Simulation summary

We ran r²SCAN on S diffusion along the Σ11 (113)[1-10] symmetric tilt grain boundary in fcc Ag (remark: this method missed its lab check) and found that its energy of the segregated solute minus that at its most stable site in bulk Ag is -0.09 eV.